Simulation summary

1. InGa$_5$As$_6$ [P31m, trigonal], ε = +3% along [11$\bar{2}$0], all other strain components zero: r2SCAN (remark: without LO-TO splitting) highest zone-center phonon frequency 258 cm-1
2. CsZn4P3 [P4/mmm], +2.4% uniaxial strain along [001]: PBEsol energy relative to the unstrained cell 1.649 meV/atom, uniaxial stress, positive in tension 1.244 GPa
3. LaCdZnAl$_2$ [I$\bar{4}$m2, tetragonal]: r2SCAN phonon-limited resistivity at 300 K 14.4 μΩ cm
4. Al4SeS3 [Cm]: MACE-MPA-0+D3(BJ) (machine-learned potential) formation energy -0.82 eV/atom
5. V$_2$O [P$\bar{3}$m1, trigonal]: LAK density of states within about 0.2 eV of the Fermi level 0.660 states/eV per atom, mean Fermi velocity 2.626 10⁵ m/s
6. NaTl$_2$TaO$_4$ [Cm, monoclinic]: HSE06 lowest optical phonon at the zone centre (negative if imaginary) 36.61 cm⁻¹
7. LaMo2C2 [I4/mmm]: TM volume 15.0 Å³/atom
8. RuNi$_2$Al$_3$ [P4/mmm, tetragonal]: MS-PBEl density of states within about 0.2 eV of the Fermi level 0.345 states/eV per atom
9. La2LuAlS6 [R3]: r2SCAN lowest optical phonon at the zone centre (negative if imaginary) 73.46 cm⁻¹, mean electronic relative permittivity 6.479, long-wavelength refractive index (mean over directions) 2.546, birefringence (extraordinary less ordinary index) -0.063
10. NiAs-type SnCu [P6$_3$/mmc, hexagonal], (0001) biaxial strain, ε = -1%: r²SCAN+SOC density of states within about 0.2 eV of the Fermi level 0.316 states/eV per atom, mean Fermi velocity 11.71 10⁵ m/s, energy relative to the unstrained cell 2.040 meV/atom, mean in-plane stress, positive in tension -1.754 GPa
11. In$_2$Al$_5$P$_3$As$_4$ [R3m, rhombohedral], ε = -4.5% along [0001], all other strain components zero: PBEsol static dielectric constant 11.7
12. ordered PbSe$_{0.25}$Te$_{0.75}$ [Cmmm, orthorhombic]: r²SCAN50 calculated smallest direct gap 2.512 eV
13. TiWCoCu [Pmmm, orthorhombic], ε = +2% along [001], all other strain components zero: optB88-vdW calculated band gap 0.00 eV
14. LuCo$_2$Ge$_2$ [I4/mmm, tetragonal]: SCAN density of states within about 0.2 eV of the Fermi level 0.423 states/eV per atom
15. InAl3P3Sb [Pmm2]: DD-RSH-CAM calculated band gap 1.58 eV
16. CuAu-ordered In$_{0.5}$Ga$_{0.5}$P [P$\bar{4}$m2, tetragonal]: GFN1-xTB (tight binding) volume 24.1 Å³/atom